First-principles data

SrLaCrSnO6 [Pc]
functional: r2SCAN+U
mean local plus induced spin moment per Cr atom: 3 Bohr magnetons

Br6IrK2Na [#148]
functional: r2SCAN+rVV10 shifted to the HSE06 gap
ordinary-ray index of refraction at a wavelength of 589 nm: 1.99
index of refraction along c at a wavelength of 589 nm: 2.00